1. TaW4Al6 (Amm2): EAM (force field) (remark: doubtful: the cell and its end members may not have kept one structure) energy of mixing from Ta5Al6 and W5Al6 in the Cmmm structure -3.478 meV/atom